Simulation summary

monoclinic MnAg3F7 in Cm / r2SCAN+U / E_form -1.8 eV/atom
tetragonal SnZn2GeN4 in I-4, at T = 600 K / r²SCAN / third-order force as a percentage of the second-order force for classical thermal displacements 21 / Γ_4ph as a percentage of Γ_total for heat-carrying phonons 9 / percentage of κ_lat carried by phonon coherences 1